DFT results

Q: What does r2SCAN give for 121Sb Mössbauer spectroscopy of monoclinic Li2SbSe3 [#12]?
A: The isomer shift against InSb (Sb) is -3.98 mm/s, the quadrupole coupling (Sb) is -0.45 mm/s, the field gradient Vzz (Sb) is 1.02 ×10²¹ V/m² and the field gradient's asymmetry (Sb) is 0.22.

Q: What does r2SCAN give for the 121Sb Mössbauer spectrum of Pt2RhSb [Cmmm]?
A: The isomer shift against InSb (Sb) is 0.63 mm/s, the quadrupole coupling (Sb) is 4.96 mm/s, the field gradient Vzz (Sb) is -11.3 ×10²¹ V/m² and the field gradient's asymmetry (Sb) is 0.22.

Q: What does r2SCAN+rVV10 give for 121Sb Mössbauer spectroscopy of monoclinic FrHgSbTe3 [#11]?
A: The isomer shift against InSb (Sb) is -6.55 mm/s, the quadrupole coupling (Sb) is 3.75 mm/s, the field gradient Vzz (Sb) is -8.56 ×10²¹ V/m² and the field gradient's asymmetry (Sb) is 0.17.

Task: estimate the r2SCAN+rVV10 result for 121Sb Mössbauer spectroscopy of tetragonal SbTe3 [#123].
Answer: isomer shift against InSb (Sb) -4.58 mm/s and quadrupole coupling (Sb) 0.20 mm/s

Q: What does r2SCAN+rVV10 give for 121Sb Mössbauer spectroscopy of monoclinic Cs2Sn3Sb2S10 [#14]?
A: The isomer shift against InSb (Sb) is -4.31 mm/s, the quadrupole coupling (Sb) is 11.80 mm/s, the field gradient Vzz (Sb) is -26.9 ×10²¹ V/m² and the field gradient's asymmetry (Sb) is 0.35.

Task: estimate the r2SCAN+rVV10 result for 121Sb Mössbauer spectroscopy of monoclinic LaSbS3 [#14].
Answer: isomer shift against InSb (Sb) -3.46 mm/s, quadrupole coupling (Sb) 11.70 mm/s, field gradient Vzz (Sb) -26.7 ×10²¹ V/m² and field gradient's asymmetry (Sb) 0.21

Task: estimate the r2SCAN+rVV10 result for the 121Sb Mössbauer spectrum of Sr2SnSbSe5 [Cmc21].
Answer: isomer shift against InSb (Sb) -6.93 mm/s, quadrupole coupling (Sb) -6.14 mm/s, field gradient Vzz (Sb) 14.0 ×10²¹ V/m² and field gradient's asymmetry (Sb) 0.49

Q: What does r2SCAN give for 121Sb Mössbauer spectroscopy of hexagonal Ti6PtSb2 [#189]?
A: The isomer shift against InSb (Sb) is 2.16 mm/s, the quadrupole coupling (Sb) is -2.84 mm/s, the field gradient Vzz (Sb) is 6.47 ×10²¹ V/m² and the field gradient's asymmetry (Sb) is 0.00.

Q: What does r2SCAN give for 121Sb Mössbauer spectroscopy of monoclinic RhBiSb [#14]?
A: The isomer shift against InSb (Sb) is -0.48 mm/s, the quadrupole coupling (Sb) is 8.68 mm/s, the field gradient Vzz (Sb) is -19.8 ×10²¹ V/m² and the field gradient's asymmetry (Sb) is 0.36.

Task: estimate the r2SCAN result for 121Sb Mössbauer spectroscopy of hexagonal Pd2HfSb [#194].
Answer: isomer shift against InSb (Sb) 2.41 mm/s and quadrupole coupling (Sb) 0.05 mm/s

Q: What does r2SCAN give for 121Sb Mössbauer spectroscopy of orthorhombic Sr2Pt6SbAs [#59]?
A: The isomer shift against InSb (Sb) is 2.49 mm/s, the quadrupole coupling (Sb) is 3.74 mm/s, the field gradient Vzz (Sb) is -8.53 ×10²¹ V/m² and the field gradient's asymmetry (Sb) is 0.56.

Q: What does r2SCAN+rVV10 give for the 121Sb Mössbauer spectrum of Ca2ZnSb2 [Ibam]?
A: The isomer shift against InSb (Sb) is 1.30 mm/s, the quadrupole coupling (Sb) is 6.32 mm/s, the field gradient Vzz (Sb) is -14.4 ×10²¹ V/m² and the field gradient's asymmetry (Sb) is 0.38.

Q: What does r2SCAN+rVV10 give for 121Sb Mössbauer spectroscopy of monoclinic Sb(HF2)F4 [#12]?
A: The isomer shift against InSb (Sb) is 9.38 mm/s, the quadrupole coupling (Sb) is -11.81 mm/s, the field gradient Vzz (Sb) is 26.9 ×10²¹ V/m² and the field gradient's asymmetry (Sb) is 0.05.

Q: What does r2SCAN+rVV10 give for the 121Sb Mössbauer spectrum of Cs3ScSb2Te6 [C2/m]?
A: The isomer shift against InSb (Sb) is -7.05 mm/s, the quadrupole coupling (Sb) is 0.35 mm/s, the field gradient Vzz (Sb) is -0.80 ×10²¹ V/m² and the field gradient's asymmetry (Sb) is 0.04.

Task: estimate the r2SCAN+rVV10 result for 121Sb Mössbauer spectroscopy of orthorhombic Na3BaSr2BiSb2 [#38].
Answer: isomer shift against InSb (Sb) 1.39 mm/s, quadrupole coupling (Sb) -1.06 mm/s, field gradient Vzz (Sb) 2.42 ×10²¹ V/m² and field gradient's asymmetry (Sb) 0.41

Task: estimate the r2SCAN result for 121Sb Mössbauer spectroscopy of monoclinic Hf5Sb [#12].
Answer: isomer shift against InSb (Sb) 2.42 mm/s, quadrupole coupling (Sb) 2.23 mm/s, field gradient Vzz (Sb) -5.08 ×10²¹ V/m² and field gradient's asymmetry (Sb) 0.05

Q: What does r2SCAN give for 121Sb Mössbauer spectroscopy of rhombohedral RbLi6SbO6 [#166]?
A: The isomer shift against InSb (Sb) is 7.76 mm/s, the quadrupole coupling (Sb) is -1.33 mm/s, the field gradient Vzz (Sb) is 3.04 ×10²¹ V/m² and the field gradient's asymmetry (Sb) is 0.00.

Task: estimate the r2SCAN+rVV10 result for 121Sb Mössbauer spectroscopy of rhombohedral Sn4SbP2 [#166].
Answer: isomer shift against InSb (Sb) -0.38 mm/s, quadrupole coupling (Sb) -3.63 mm/s, field gradient Vzz (Sb) 8.28 ×10²¹ V/m² and field gradient's asymmetry (Sb) 0.00

Task: estimate the r2SCAN result for 121Sb Mössbauer spectroscopy of monoclinic V3SbO9 [#9].
Answer: isomer shift against InSb (Sb) -6.12 mm/s, quadrupole coupling (Sb) 12.27 mm/s, field gradient Vzz (Sb) -28.0 ×10²¹ V/m² and field gradient's asymmetry (Sb) 0.16

Q: What does r2SCAN give for 121Sb Mössbauer spectroscopy of orthorhombic InCm2SbO7 [#74]?
A: The isomer shift against InSb (Sb) is 7.88 mm/s, the quadrupole coupling (Sb) is -5.18 mm/s, the field gradient Vzz (Sb) is 11.8 ×10²¹ V/m² and the field gradient's asymmetry (Sb) is 0.33.

Task: estimate the r2SCAN+rVV10 result for 121Sb Mössbauer spectroscopy of orthorhombic Sc3Sb2Te [#71].
Answer: isomer shift against InSb (Sb) 1.51 mm/s, quadrupole coupling (Sb) -0.45 mm/s, field gradient Vzz (Sb) 1.03 ×10²¹ V/m² and field gradient's asymmetry (Sb) 0.50

Task: estimate the r2SCAN+rVV10 result for 121Sb Mössbauer spectroscopy of orthorhombic La3SnSb2 [#71].
Answer: isomer shift against InSb (Sb) 0.90 mm/s, quadrupole coupling (Sb) 0.18 mm/s, field gradient Vzz (Sb) -0.41 ×10²¹ V/m² and field gradient's asymmetry (Sb) 0.64

Q: What does r2SCAN give for 121Sb Mössbauer spectroscopy of tetragonal Sc5Zn2Sb [#140]?
A: The isomer shift against InSb (Sb) is 1.88 mm/s, the quadrupole coupling (Sb) is 2.18 mm/s, the field gradient Vzz (Sb) is -4.97 ×10²¹ V/m² and the field gradient's asymmetry (Sb) is 0.00.

Q: What does r2SCAN+rVV10 give for 121Sb Mössbauer spectroscopy of triclinic VSbO2F6 [#2]?
A: The isomer shift against InSb (Sb) is 9.51 mm/s, the quadrupole coupling (Sb) is -3.58 mm/s, the field gradient Vzz (Sb) is 8.16 ×10²¹ V/m² and the field gradient's asymmetry (Sb) is 0.41.

Task: estimate the r2SCAN+rVV10 result for the 121Sb Mössbauer spectrum of BaScAu2Sb2 [P-3m1].
Answer: isomer shift against InSb (Sb) 1.07 mm/s, quadrupole coupling (Sb) 3.96 mm/s, field gradient Vzz (Sb) -9.04 ×10²¹ V/m² and field gradient's asymmetry (Sb) 0.00

Q: What does r2SCAN+rVV10 give for the 121Sb Mössbauer spectrum of Sr5GeSb2 [Pnma]?
A: The isomer shift against InSb (Sb) is 1.39 mm/s, the quadrupole coupling (Sb) is -2.05 mm/s, the field gradient Vzz (Sb) is 4.68 ×10²¹ V/m² and the field gradient's asymmetry (Sb) is 0.94.

Q: What does r2SCAN give for 121Sb Mössbauer spectroscopy of tetragonal LaNiRhSbAs [#129]?
A: The isomer shift against InSb (Sb) is 2.10 mm/s, the quadrupole coupling (Sb) is 0.17 mm/s, the field gradient Vzz (Sb) is -0.38 ×10²¹ V/m² and the field gradient's asymmetry (Sb) is 0.00.

Q: What does r2SCAN give for 121Sb Mössbauer spectroscopy of cubic CrSbTe [#198]?
A: The isomer shift against InSb (Sb) is -0.57 mm/s, the quadrupole coupling (Sb) is -20.67 mm/s, the field gradient Vzz (Sb) is 47.1 ×10²¹ V/m² and the field gradient's asymmetry (Sb) is 0.00.

Task: estimate the r2SCAN result for the 121Sb Mössbauer spectrum of LaNiRhSbP [P4/nmm].
Answer: isomer shift against InSb (Sb) -0.07 mm/s, quadrupole coupling (Sb) 9.85 mm/s, field gradient Vzz (Sb) -22.5 ×10²¹ V/m² and field gradient's asymmetry (Sb) 0.00

Task: estimate the r2SCAN result for 121Sb Mössbauer spectroscopy of orthorhombic Y2ScSbO7 [#74].
Answer: isomer shift against InSb (Sb) 8.25 mm/s, quadrupole coupling (Sb) -5.25 mm/s, field gradient Vzz (Sb) 12.0 ×10²¹ V/m² and field gradient's asymmetry (Sb) 0.37

Task: estimate the r2SCAN+rVV10 result for 121Sb Mössbauer spectroscopy of monoclinic SbTeAt [#12].
Answer: isomer shift against InSb (Sb) -5.73 mm/s, quadrupole coupling (Sb) 6.29 mm/s, field gradient Vzz (Sb) -14.3 ×10²¹ V/m² and field gradient's asymmetry (Sb) 0.11

Q: What does r2SCAN give for 121Sb Mössbauer spectroscopy of cubic HfNiSb [#216]?
A: The isomer shift against InSb (Sb) is 3.01 mm/s and the quadrupole coupling (Sb) is 0.00 mm/s.